DFT results

## amorphous InGaZnO4 quenched at 3 K/ps, O atom (bonded to 2 In, 1 Ga and 1 Zn; 3.03 Å from the defect) at an O vacancy holding one H (charge -1; as H on metal; the missing O was bonded to 1 In, 1 Ga and 2 Zn; nearest metals Ga at 1.7 Å, Zn at 1.9 Å, In at 2.4 Å, Zn at 2.5 Å and Ga at 3.5 Å)
LAK on r²SCAN geometries results
remark: such values missed their lab check; a learned potential made the glass; it may ionize in a larger cell; metals trap two of the electrons, and in HSE06 such forms are almost never as stable as charge +1
quadrupole coupling C_Q of ¹⁷O: -1.95 MHz

## amorphous 1:3:2 indium-gallium-zinc oxide, O atom (bonded to 2 Ga and 2 Zn; 2.76 Å from the defect) at an O vacancy holding one H (charge +1; as H on metal; the missing O was bonded to 1 In and 2 Ga; nearest metals Ga at 1.8 Å, In at 2.1 Å, Ga at 2.8 Å, Ga at 3.2 Å and Ga at 3.2 Å)
HSE06 on r²SCAN geometries results
remark: such values missed their lab check; a learned potential made the glass
quadrupole coupling C_Q of ¹⁷O: -2.35 MHz

## amorphous 3:1:2 indium-gallium-zinc oxide, O atom (bonded to 2 In and 2 Zn at 1.89 to 2.40 Å), quenched, defect-free, sample ID 7
DFT-r2SCAN results
remark: such values missed their lab check; a learned potential made the glass
quadrupole coupling C_Q of ¹⁷O: -2.36 MHz
field-gradient asymmetry η: 0.08

## amorphous 4:2:3 indium-gallium-zinc oxide, O atom (bonded to 2 In, 1 Ga and 1 Zn; 3.19 Å from the defect) at an O vacancy (charge 0; the missing O was bonded to 2 In, 1 Ga and 1 Zn; nearest metals In at 1.7 Å, Zn at 1.9 Å, In at 2.5 Å, Ga at 2.6 Å and Zn at 3.5 Å)
DFT-r2SCAN results
remark: such values missed their lab check; a learned potential made the glass; it may ionize in a larger cell; the sign means little, as η is near 1
quadrupole coupling C_Q of ¹⁷O: -1.87 MHz
field-gradient asymmetry η: 0.90